Computed values

## La8Ir24AuGa15 (space group Cmm2)
r2SCAN results
modulus of rigidity: 87 GPa
elastic modulus: 224 GPa